First-principles data

[r2SCAN+rVV10] InAc3S6 [Cmc21]: calculated bandgap energy = 2.8 eV
[r2SCAN+rVV10] SrGa2Se4 [Cccm]: ρ = 4.85 g/cm3, energy above the lowest-energy combination of other phases = 5 meV per atom, E_coh per atom = 3.92 eV per atom
[DFT (r2SCAN)] Sn2CaO4 [Imma], neutral V_Sn, Sn-rich limit: defect formation energy = 0.8 eV
[DFT (r2SCAN)] ReTaSi [P-62m]: ρ = 14.84 g/cm3, E_coh per atom = 7.25 eV per atom, N(E_F) = 0.731 per eV per atom
[DD-r2SCANH with spin-orbit coupling] Ga4GeAs2Se [I-42m]: energy by which the lowest direct gap exceeds the band gap with the DD-r2SCANH functional = 0.00 eV
[r2SCAN+rVV10] C6H6O8N4F4(120) surface [P21/c]: surface formation energy = 0.2 J m⁻²
[r2SCAN+rVV10] LaMg3 [Fm-3m], (100) surface: surface formation energy = 1.0 J m⁻²
[DFT (r2SCAN)] Pt3SnBi5 [P2/m], (013) surface: adsorption energy of the undissociated CO2 molecule with the r²SCAN meta-GGA = -0.11 eV
[DFT (r2SCAN)] Zr3TlC [Cmcm]: elongation of the equilibrium crystal shape = 1.09, flatness of the equilibrium crystal shape = 1.171, area fraction of the dominant facet family in the Wulff shape = 28 %, Wulff-averaged surface energy = 1.75 J m⁻², formation energy of a 5 nm nanoparticle = -0.335 eV per atom, particle sphericity from the Wulff construction = 0.94
[DFT (r2SCAN)] Ga16NbZr31 [Fmm2]: magnetic moment per atom = 0.0 μB per atom
[PBE0] Zr7VP16O56 [P-1]: ρ = 2.95 g/cm3, energy above the lowest-energy combination of other phases = 12 meV per atom
[DFT (r2SCAN)] Al4Mn3 [Immm]: charge-current spin polarization P_j (majority spin positive) = 0.00 %, minimum directional plasma frequency = 2.19 eV, maximum plasma frequency over all directions = 3.89 eV, ρλ figure of merit = 18.1 10⁻¹⁶ Ω m², minimum ρλ over the transport axes = 12.3 10⁻¹⁶ Ω m², worst-axis ρλ product = 33.4 10⁻¹⁶ Ω m²
[r2SCAN+D4] Ga2SO9TeH2 [P21/m]: shear modulus of elasticity = 30 GPa, tensile modulus = 78 GPa
[r2SCAN+U] spinel ZFO(100) surface, on: cation: energy of adsorption of H2O at a metal or metalloid ion site = -1.27 eV, energy of adsorption of NH3 at a metal or metalloid ion site = -1.31 eV, E_ads(H2O) − E_ads(NH3) on a metal or metalloid ion = 0.04 eV
[DFT (r2SCAN)] NiCo2Y2B6 [Cmmm]: elongation of the equilibrium crystal shape = 1.01, flatness of the equilibrium crystal shape = 1.082, area fraction of the dominant facet family in the Wulff shape = 52 %, Wulff-averaged surface energy = 2.22 J m⁻², formation energy of a 5 nm nanoparticle = -0.373 eV per atom, particle sphericity from the Wulff construction = 0.93
[DFT (r2SCAN)] Pt4Fe [I4/m]: average energy of a set of vacancies = 1.03 eV
[DFT (r2SCAN)] ZnPt4Ni3 [I4/mmm]: shear modulus of elasticity = 87 GPa, tensile modulus = 230 GPa
[DFT (r2SCAN)] Pb3Pd3Dy3H [P-62c], spin-unpolarized: ρ = 11.64 g/cm3, N(E_F) = 0.271 per eV per atom
[hybrid DFT (HSE06)] BiTl5Te4 [C2/m]: calculated min. direct gap = 0.87 eV, calculated band gap with SOC = 0.32 eV
[DFT (r2SCAN)] Ti3NbC2 [R-3m], dilute Si solute: solution energy of Si on the C site = 0.55 eV, enthalpy of solution of Si substituting for C at the solubility limit = 2.71 eV, relaxation volume of Si on the C site = 8.5 Å3
[DFT (r2SCAN)] Sn5Co3Si(110) surface [C2/m]: work function φ = 4.3 eV
[DFT (r2SCAN)] SrAu4Cd2 [I4/mmm], (112) surface: work function φ = 3.8 eV
[DFT (r2SCAN)] Ca2Rh2As [Fdd2]: shear modulus of elasticity = 33 GPa, tensile modulus = 86 GPa
[a fit to the RPA's screening (on r2SCAN's bands)] aluminum monoselenide [R3m]: screening parameter = 1.15 Å⁻¹
[r2SCAN+rVV10] TiGe2O6 [C2/c]: shear modulus of elasticity = 54 GPa, tensile modulus = 138 GPa
[DFT (r2SCAN)] Heusler PbPd2Sc: formation energy = -0.7 eV per atom
[DFT (r2SCAN)] Al3GaAs4 [P-43m]: ρ = 4.10 g/cm3, energy above the lowest-energy combination of other phases = 3 meV per atom, E_coh per atom = 3.71 eV per atom
[r2SCAN+rVV10] Sc2BC2 [I4/mmm]: volume per atom = 12 Å^3/atom
[r2SCAN+rVV10] Sb3S2 [R-3m], (01-12) surface: work function φ = 4.9 eV
[DFT (r2SCAN)] monoclinic Sn5Cu6(112) surface (remark: on (112), next to Cu): activation barrier E_a for dissociative adsorption of CH4(g) calculated with the r2SCAN functional = 1.755 eV, TS energy for CH4 bond scission calculated with the r2SCAN meta-GGA = 1.75 eV
[DFT (r2SCAN)] Fe2Mn13(001) surface [P-1]: surface formation energy = 1.6 J m⁻²
[DFT (r2SCAN)] PdFe5(131) surface [Cmmm]: work function φ = 4.7 eV